{"compound": "Ni2AgTe3", "space_group": "P-3m1", "system": "neutral V_Ag center, 36-atom supercell, elemental reference states", "method": "DFT-PBEsol", "defect formation energy [eV]": 0.42}